We ran PBEsol on HSE06 geometries on a nitrogen–vacancy defect pair (N_O–V_In) in cubic indium sesquioxide (charge +1, spin 1/2, on the In site with 6 O at a mean 2.19 Å, about C1 symmetry, nucleus: In with 6 O at 2.11 to 2.39 Å, 3.55 Å from the atom with the most spin) (remark: this charge is never the stable one) and found that its C_Q(¹¹⁵In) is 264 MHz and its net unpaired spin inside the atomic Voronoi polyhedron is 0.004 electrons.